First-principles data

compound & symmetry & case & method & result \\
\hline
GaAlP$_2$ & Pmc2$_1$, no. 26 & +2.25% shear, axes [010] and [001] & PBE+SOC & directionally averaged hole effective mass (harmonic mean) 0.365 m_0 \\
Pb$_7$SnS$_4$Se$_4$ & Cmmm, no. 65 & -0.5% (100) biaxial strain & PBE & volume per atom 28.2 Å3/atom \\